r2SCAN+rVV10 predicts that PuHgCsTe₃ in P2₁/m has a closest Hg–Te contact distance of 2.78 Å, a closest Pu–Te contact distance of 3.10 Å and a closest Cs–Te contact distance of 3.77 Å.